{"formula": "TiSiO4", "sg": "Cmmm", "xc": "rigid-ion Morse (force field)", "lowest zone-centre optic mode frequency (negative when imaginary) [cm⁻¹]": 39.44}
{"formula": "CoNa₂O₄Sn", "sg": "C2/m", "xc": "PBE", "lowest zone-centre optic mode frequency (negative when imaginary) [cm⁻¹]": 147.0}
{"formula": "GeI₂LaY", "sg": "R3m", "xc": "LDA", "lowest zone-centre optic mode frequency (negative when imaginary) [cm⁻¹]": 58.65}
{"formula": "Al₄CuRu", "sg": "R3̄m", "xc": "PBEsol", "lowest zone-centre optic mode frequency (negative when imaginary) [cm⁻¹]": 93.42}